Calculated properties

## Ga substituting for In, with H added, near the a-HfO2/a-In2O3 interface, 3.1 Å from interface 1 on the amorphous In2O3 side
HISS results
remark: one site in one model; shallow levels aren't counted
energetically favored charge state with the Fermi level at the top of the valence band of amorphous In2O3: 3 e
equilibrium charge state at E_F = E_C in a-In2O3: 1 e